1. wurtzite AlN in P63mc, C on N's site next to Sc on Al's site, charge 0, spin 1/2, about C3v symmetry, nucleus: N with 4 Al at 1.90 to 1.93 Å, 5.13 Å from the atom with the most spin: PBEsol on HSE06 geometries isotropic ¹⁴N hyperfine coupling a 0.29 MHz, axial ¹⁴N hyperfine coupling b (A∥ = a + 2b) 0.27 MHz, quadrupole coupling eQVzz/h of ¹⁴N 0.30 MHz, net spin on the atom (in its Voronoi cell) 0.004 electrons